crystal, symmetry, case, theory, remark, result, experiment
α-Al (111) on hexagonal Y5Ge3 (0001), -, -, r2SCAN+rVV10, -, work of separation 1.96 J/m^2; closest atomic contact across the interface 2.58 angstrom; work function of Al minus that of Y5Ge3 1.68 eV, -
palladium (111) on a ζ-Fe2N-structured ditungsten carbide (101) substrate, -, -, r2SCAN+rVV10, -, work of separation 4.16 J/m^2; metal–substrate work of adhesion W_a (not exceeding 2σ_metal) 3.78 J/m^2; contact angle θ 0 degrees; interfacial separation 1.91 angstrom, -
rhombohedral SrNiF6 (11-20) on cubic chromium nitride (100), -, -, r2SCAN+rVV10, -, work of separation 2.99 J/m^2; closest atomic contact across the interface 1.83 angstrom; dipole-induced potential shift at the interface 3.59 eV, -
Sn0.0625Si0.9375/Ge0.15625Si0.84375 heterostructure on a (110) Si0.75Ge0.25 substrate, -, -, HSE06 + SOC, -, conduction band offset (Ge0.15625Si0.84375 relative to Sn0.0625Si0.9375) 0.0591 eV; valence band offset (Sn0.0625Si0.9375 relative to Ge0.15625Si0.84375) 0.0623 eV; computed energy gap of Sn0.0625Si0.9375 0.932 eV; computed energy gap of Ge0.15625Si0.84375 1.05 eV, -
cubic V3Sb (100) on cubic lanthanum (100), -, -, r2SCAN+rVV10, -, work of separation 2.47 J/m^2; closest atomic contact across the interface 2.81 angstrom; work function of V3Sb minus that of La 0.704 eV, -
erbium antimonide on an AlGaSb2 (001) substrate, -, -, r²SCAN, -, specific interface energy γ_i 0.519 J/m^2, -
hexagonal rhenium (0001) on high-temperature barium germanate (001), -, -, r2SCAN+rVV10, -, closest atomic contact across the interface 2.31 angstrom; dipole-induced potential shift at the interface 3.71 eV, -
cubic titanium nitride (100) on tetragonal CdZnTe2 (112) [zincblende (110)], -, -, r2SCAN+rVV10, this method failed a lab check: work of separation, work of separation 0.543 J/m^2, -
gallium(II) sulfide/WSeTe van der Waals heterostructure, -, -, r2SCAN+rVV10, -, adhesion energy 14.8 meV Å⁻²; interlayer spacing 3.74 angstrom; interface dipole (ID) 0.00425 eV, -
"trigonal tin disulfide (0001) on cubic zirconia (111), lattice match 2", -, -, r2SCAN+rVV10, -, work of separation 0.290 J/m^2; closest atomic contact across the interface 3.00 angstrom; dipole-induced potential shift at the interface -0.00832 eV, -
"trigonal Hf2N2S (01-11)/t-ZrO2 (001) interface, lattice match 2", -, -, r2SCAN+rVV10 with HSE06 band edges, -, valence band offset (Hf2N2S relative to ZrO2) 3.22 eV; conduction band offset (Hf2N2S relative to ZrO2) -0.723 eV, -
B3 beryllium telluride (110) on orthorhombic strontium hafnate (001), -, -, r2SCAN+rVV10, -, work of separation 1.70 J/m^2; closest atomic contact across the interface 1.49 angstrom; dipole-induced potential shift at the interface 1.66 eV, -
NaCl-type indium monotelluride (110) on monoclinic barium orthotitanate (10-1), -, -, r2SCAN+rVV10, -, closest atomic contact across the interface 2.09 angstrom; dipole-induced potential shift at the interface 1.61 eV, -
face-centered cubic gold (100) on a monoclinic Ag2SiS3 (001) substrate, -, -, r2SCAN+rVV10 with HSE06 band edges, this method failed a lab check: a barrier's change between two metals on one substrate, electron Schottky barrier 1.19 eV; hole Schottky barrier 1.32 eV, -
Fd-3m Gd2Ti2O7(100) on P-31m CdAs2O6(10-10), -, -, r2SCAN+rVV10, -, work of separation 1.55 J/m^2; closest atomic contact across the interface 1.84 angstrom; dipole-induced potential shift at the interface -1.71 eV, -
GaLa3O6, "Cmc21, no. 36", -, HSE06, -, computed smallest valence-to-conduction band separation at the same k-point 5.62 eV; computed band gap including spin-orbit coupling 5.47 eV, -
"tetragonal Zr3Te (100) on cubic aluminum arsenide (100), lattice match 2", -, -, r2SCAN+rVV10, this method failed a lab check: work of separation, work of separation 2.62 J/m^2, -
cubic titanium carbide (100) on B1 magnesium oxide (100), -, -, r2SCAN+rVV10, -, closest atomic contact across the interface 2.25 angstrom; dipole-induced potential shift at the interface 1.54 eV, -
PtSeS/W0.75Mo0.25S2 van der Waals heterostructure, -, -, r2SCAN+rVV10 with HSE06 band edges, this method failed a lab check: barrier for holes, valence band offset (W0.75Mo0.25S2 relative to PtSeS) 0.747 eV, -
Pt2PdSc4, "R-3m, no. 166", -, r²SCAN, -, modulus of elasticity in shear 45 GPa; Young's modulus E 120 GPa, -
"face-centered cubic silver (111) on rhombohedral sodium lutetium sulfide (10-14), lattice match 3", -, -, r2SCAN+rVV10, -, closest atomic contact across the interface 2.65 angstrom; dipole-induced potential shift at the interface 1.14 eV, -
LaMnSi2, Cmcm, (150) surface, r²SCAN, -, electron work function 3.62 eV, -
bismuth on a beryllium telluride (001) substrate, -, -, r²SCAN, -, specific interface energy γ_i 0.604 J/m^2, -
P42/mnm CrO2(101) on I4/m Ga2Te5(121), -, -, r2SCAN+rVV10, this method failed a lab check: work of separation, work of separation 0.735 J/m^2, -
rhombohedral Ba3As2O8 (0001) on hexagonal molybdenum diselenide (0001), -, -, r2SCAN+rVV10, -, work of separation 0.325 J/m^2; closest atomic contact across the interface 3.60 angstrom; dipole-induced potential shift at the interface -0.331 eV, -
"F-43m CdS(110) on Pnma Sb2Se3(100), fit 2", -, -, r2SCAN+rVV10 with HSE06 band edges, -, valence band offset (CdS relative to Sb2Se3) -0.738 eV; conduction band offset (CdS relative to Sb2Se3) 0.0313 eV, "the interface of CdS with Sb2Se3: conduction band offset = 0.01 eV (Sb2Se3's edge is the higher, film, from valence band offset and separately derived band gaps, HAXPES Kraut method)"
Fm-3m Al(111) on Fd-3m Si(111), -, -, r2SCAN+rVV10 with HSE06 band edges, this method failed a lab check: a barrier's change between two metals on one substrate, electron Schottky barrier 0.501 eV; hole Schottky barrier 0.615 eV, "Al on Si: Schottky barrier for electrons = 0.69 eV (single crystal, (111) face, n-type, I-V), Schottky barrier for holes = 0.58 eV (thick diode, I-V)"
MgZn3Se4, I-42m, (102) surface, r²SCAN, -, IP 6.11 eV, -
In0.3125Ga0.6875As/Al0.125Ga0.875As0.875Sb0.125 on GaAs(001), -, -, HSE06 + SOC, -, conduction band offset (Al0.125Ga0.875As0.875Sb0.125 relative to In0.3125Ga0.6875As) 0.389 eV; valence band offset (In0.3125Ga0.6875As relative to Al0.125Ga0.875As0.875Sb0.125) -0.0154 eV; computed energy gap of In0.3125Ga0.6875As 0.878 eV; computed energy gap of Al0.125Ga0.875As0.875Sb0.125 1.25 eV, -
germanium/Ge0.59375Si0.40625 heterostructure on a (001) Si0.3125Ge0.6875 substrate, -, -, HSE06 + SOC, -, conduction band offset (Ge0.59375Si0.40625 relative to Ge) -0.187 eV; valence band offset (Ge relative to Ge0.59375Si0.40625) 0.384 eV; computed energy gap of Ge 0.699 eV; computed energy gap of Ge0.59375Si0.40625 0.897 eV, -
fcc copper (111) on a rhombohedral calcium hexafluoroplatinate (12-32) substrate, -, -, r2SCAN+rVV10 with HSE06 band edges, this method failed a lab check: a barrier's change between two metals on one substrate, electron Schottky barrier 1.46 eV; hole Schottky barrier 3.18 eV, -
Os3Sr on amorphous HfO2, -, -, r2SCAN with HSE06 band edges, a learned potential made the glass; doubtful, hole Schottky barrier 4.43 eV, -